At the vdW-DF-cx level, NbWSe2Te2 [P3m1] (+0.5% biaxial strain in the (0001) plane) (remark: doubtful: the average over energy may be far from the value at the Fermi level itself, and can even change the other way) shows an average DOS within approximately ±0.4 eV of the Fermi level of 0.462 states/eV per atom.

According to rVV10, C2H10N2O5 [P21212] (at 4 GPa) has a CBM effective mass of 1.60 m₀.